First-principles data

Calculations on amorphous In48Sn45Ga7 oxide with r2SCAN+rVV10 (remark: a learned potential made the glass) yield a constant-volume specific heat (harmonic approximation, 100 K) of 0.161 J/g·K, a constant-volume specific heat (harmonic approximation, 150 K) of 0.237 J/g·K, a constant-volume specific heat (harmonic approximation, 200 K) of 0.296 J/g·K, a constant-volume specific heat (harmonic approximation, 250 K) of 0.340 J/g·K, a constant-volume specific heat (harmonic approximation, 300 K) of 0.371 J/g·K and a constant-volume specific heat (harmonic approximation, 400 K) of 0.411 J/g·K.
With r2SCAN+rVV10, we obtain for amorphous Se₄₈As₃₅In₁₇ (remark: a learned potential made the glass) a constant-volume specific heat (harmonic approximation, 500 K) of 0.293 J/g·K and a constant-volume specific heat (harmonic approximation, 600 K) of 0.295 J/g·K.
With r2SCAN+rVV10, we obtain for amorphous MgO-Al₂O₃-HfO₂ (molar ratio 47.9:22.7:29.4) (remark: a learned potential made the glass) a constant-volume specific heat (harmonic approximation, 100 K) of 0.170 J/g·K, a constant-volume specific heat (harmonic approximation, 150 K) of 0.282 J/g·K, a constant-volume specific heat (harmonic approximation, 200 K) of 0.375 J/g·K, a constant-volume specific heat (harmonic approximation, 250 K) of 0.448 J/g·K, a constant-volume specific heat (harmonic approximation, 300 K) of 0.504 J/g·K and a constant-volume specific heat (harmonic approximation, 400 K) of 0.576 J/g·K.
Calculations on amorphous In₂O₃-ZnO-SiO₂-SnO₂ (molar ratio 37:46.6:8.2:8.2) with r2SCAN+rVV10 (remark: a learned potential made the glass) yield a constant-volume specific heat (harmonic approximation, 100 K) of 0.186 J/g·K, a constant-volume specific heat (harmonic approximation, 150 K) of 0.267 J/g·K, a constant-volume specific heat (harmonic approximation, 200 K) of 0.328 J/g·K, a constant-volume specific heat (harmonic approximation, 250 K) of 0.372 J/g·K, a constant-volume specific heat (harmonic approximation, 300 K) of 0.405 J/g·K and a constant-volume specific heat (harmonic approximation, 400 K) of 0.445 J/g·K.
With DFT (r2SCAN), we obtain for amorphous Fe₄₄Co₃₆B₂₀ (remark: a learned potential made the glass) a constant-volume specific heat (harmonic approximation, 500 K) of 0.490 J/g·K and a constant-volume specific heat (harmonic approximation, 600 K) of 0.499 J/g·K.
Calculations on amorphous SnO₂-HfO₂ (29 mol% HfO₂, balance SnO₂) with r2SCAN+rVV10 (remark: a learned potential made the glass) yield a constant-volume specific heat (harmonic approximation, 100 K) of 0.140 J/g·K, a constant-volume specific heat (harmonic approximation, 150 K) of 0.209 J/g·K, a constant-volume specific heat (harmonic approximation, 200 K) of 0.264 J/g·K, a constant-volume specific heat (harmonic approximation, 250 K) of 0.305 J/g·K, a constant-volume specific heat (harmonic approximation, 300 K) of 0.335 J/g·K and a constant-volume specific heat (harmonic approximation, 400 K) of 0.374 J/g·K.
With r2SCAN+rVV10, we obtain for amorphous Te₅₀S₄₅As₅ (remark: a learned potential made the glass) a constant-volume specific heat (harmonic approximation, 100 K) of 0.212 J/g·K, a constant-volume specific heat (harmonic approximation, 150 K) of 0.248 J/g·K, a constant-volume specific heat (harmonic approximation, 200 K) of 0.267 J/g·K, a constant-volume specific heat (harmonic approximation, 250 K) of 0.279 J/g·K, a constant-volume specific heat (harmonic approximation, 300 K) of 0.286 J/g·K and a constant-volume specific heat (harmonic approximation, 400 K) of 0.293 J/g·K.
Calculations on amorphous Se₈₁Ge₁₁Te₈ with r2SCAN+rVV10 (remark: a learned potential made the glass) yield a constant-volume specific heat (harmonic approximation, 500 K) of 0.298 J/g·K and a constant-volume specific heat (harmonic approximation, 600 K) of 0.300 J/g·K.
Calculations on amorphous B70Si22Na8 oxide with r2SCAN+rVV10 (remark: a learned potential made the glass) yield a constant-volume specific heat (harmonic approximation, 500 K) of 1.15 J/g·K and a constant-volume specific heat (harmonic approximation, 600 K) of 1.24 J/g·K.
With r2SCAN+rVV10, we obtain for amorphous In₂O₃-ZnO-Ga₂O₃ (42.5 mol% ZnO and 10.2 mol% Ga₂O₃, balance In₂O₃) (remark: a learned potential made the glass) a constant-volume specific heat (harmonic approximation, 100 K) of 0.184 J/g·K, a constant-volume specific heat (harmonic approximation, 150 K) of 0.264 J/g·K, a constant-volume specific heat (harmonic approximation, 200 K) of 0.324 J/g·K, a constant-volume specific heat (harmonic approximation, 250 K) of 0.368 J/g·K, a constant-volume specific heat (harmonic approximation, 300 K) of 0.399 J/g·K and a constant-volume specific heat (harmonic approximation, 400 K) of 0.437 J/g·K.
With DFT (r2SCAN), we obtain for amorphous Fe₈₄B₁₆ (remark: a learned potential made the glass) a constant-volume specific heat (harmonic approximation, 500 K) of 0.486 J/g·K and a constant-volume specific heat (harmonic approximation, 600 K) of 0.494 J/g·K.
Calculations on amorphous Al₀.₄₅B₀.₃₉Si₀.₁₆O₀.₆₉N₀.₅₉ with r2SCAN+rVV10 (remark: a learned potential made the glass) yield a constant-volume specific heat (harmonic approximation, 100 K) of 0.226 J/g·K, a constant-volume specific heat (harmonic approximation, 150 K) of 0.395 J/g·K, a constant-volume specific heat (harmonic approximation, 200 K) of 0.549 J/g·K, a constant-volume specific heat (harmonic approximation, 250 K) of 0.682 J/g·K, a constant-volume specific heat (harmonic approximation, 300 K) of 0.795 J/g·K and a constant-volume specific heat (harmonic approximation, 400 K) of 0.965 J/g·K.
With r2SCAN+rVV10, we obtain for amorphous Si₀.₈₅Al₀.₁₅O₀.₇₃N₀.₇₉ (remark: a learned potential made the glass) a constant-volume specific heat (harmonic approximation, 500 K) of 0.969 J/g·K and a constant-volume specific heat (harmonic approximation, 600 K) of 1.04 J/g·K.
With r2SCAN+rVV10, we obtain for amorphous Te₆₈Sb₃₂ (remark: a learned potential made the glass) a constant-volume specific heat (harmonic approximation, 500 K) of 0.197 J/g·K and a constant-volume specific heat (harmonic approximation, 600 K) of 0.197 J/g·K.
Calculations on amorphous Se₄₉Sb₄₅Ge₆ with r2SCAN+rVV10 (remark: a learned potential made the glass) yield a constant-volume specific heat (harmonic approximation, 500 K) of 0.252 J/g·K and a constant-volume specific heat (harmonic approximation, 600 K) of 0.253 J/g·K.
With r2SCAN+rVV10, we obtain for amorphous Ge₃₉S₃₈Sb₂₃ (remark: a learned potential made the glass) a constant-volume specific heat (harmonic approximation, 500 K) of 0.354 J/g·K and a constant-volume specific heat (harmonic approximation, 600 K) of 0.357 J/g·K.
With r2SCAN+rVV10, we obtain for amorphous SiO₂-B₂O₃-ZrO₂ (molar ratio 62.9:25.8:11.3) (remark: a learned potential made the glass) a constant-volume specific heat (harmonic approximation, 100 K) of 0.278 J/g·K, a constant-volume specific heat (harmonic approximation, 150 K) of 0.415 J/g·K, a constant-volume specific heat (harmonic approximation, 200 K) of 0.534 J/g·K, a constant-volume specific heat (harmonic approximation, 250 K) of 0.635 J/g·K, a constant-volume specific heat (harmonic approximation, 300 K) of 0.722 J/g·K and a constant-volume specific heat (harmonic approximation, 400 K) of 0.859 J/g·K.
With r2SCAN+rVV10, we obtain for amorphous Al₀.₇₆Si₀.₂₄O₀.₆₈N₀.₆₃ (remark: a learned potential made the glass) a constant-volume specific heat (harmonic approximation, 500 K) of 0.997 J/g·K and a constant-volume specific heat (harmonic approximation, 600 K) of 1.06 J/g·K.
With DFT (r2SCAN), we obtain for amorphous W₆₀Zr₄₀ (remark: a learned potential made the glass) a constant-volume specific heat (harmonic approximation, 100 K) of 0.123 J/g·K, a constant-volume specific heat (harmonic approximation, 150 K) of 0.146 J/g·K, a constant-volume specific heat (harmonic approximation, 200 K) of 0.155 J/g·K, a constant-volume specific heat (harmonic approximation, 250 K) of 0.160 J/g·K, a constant-volume specific heat (harmonic approximation, 300 K) of 0.163 J/g·K and a constant-volume specific heat (harmonic approximation, 400 K) of 0.166 J/g·K.
With DFT (r2SCAN), we obtain for amorphous Fe78B13Cr9 (remark: a learned potential made the glass) a constant-volume specific heat (harmonic approximation, 500 K) of 0.477 J/g·K and a constant-volume specific heat (harmonic approximation, 600 K) of 0.483 J/g·K.
Calculations on amorphous Zr50N40W10 with DFT (r2SCAN) (remark: a learned potential made the glass; some cells are partly ordered) yield a constant-volume specific heat (harmonic approximation, 100 K) of 0.149 J/g·K, a constant-volume specific heat (harmonic approximation, 150 K) of 0.211 J/g·K, a constant-volume specific heat (harmonic approximation, 200 K) of 0.252 J/g·K, a constant-volume specific heat (harmonic approximation, 250 K) of 0.280 J/g·K, a constant-volume specific heat (harmonic approximation, 300 K) of 0.299 J/g·K and a constant-volume specific heat (harmonic approximation, 400 K) of 0.322 J/g·K.
With r2SCAN+rVV10, we obtain for amorphous Al₀.₅₄Hf₀.₄₆O₁.₆N₀.₀₈ (remark: a learned potential made the glass) a constant-volume specific heat (harmonic approximation, 500 K) of 0.467 J/g·K and a constant-volume specific heat (harmonic approximation, 600 K) of 0.487 J/g·K.
With r2SCAN+rVV10, we obtain for amorphous Nb94Si6 oxide (remark: a learned potential made the glass) a constant-volume specific heat (harmonic approximation, 100 K) of 0.205 J/g·K, a constant-volume specific heat (harmonic approximation, 150 K) of 0.309 J/g·K, a constant-volume specific heat (harmonic approximation, 200 K) of 0.388 J/g·K, a constant-volume specific heat (harmonic approximation, 250 K) of 0.448 J/g·K, a constant-volume specific heat (harmonic approximation, 300 K) of 0.493 J/g·K and a constant-volume specific heat (harmonic approximation, 400 K) of 0.553 J/g·K.
Calculations on amorphous Al79Hf21 oxynitride with 46% N with r2SCAN+rVV10 (remark: a learned potential made the glass) yield a constant-volume specific heat (harmonic approximation, 100 K) of 0.150 J/g·K, a constant-volume specific heat (harmonic approximation, 150 K) of 0.254 J/g·K, a constant-volume specific heat (harmonic approximation, 200 K) of 0.347 J/g·K, a constant-volume specific heat (harmonic approximation, 250 K) of 0.423 J/g·K, a constant-volume specific heat (harmonic approximation, 300 K) of 0.484 J/g·K and a constant-volume specific heat (harmonic approximation, 400 K) of 0.566 J/g·K.